Simulation summary

According to optPBE-vdW, tetragonal Ag8Sb (100) (I4/mmm) (8.7 Å film) (remark: doubtful) has a workfunction of 4.49 eV.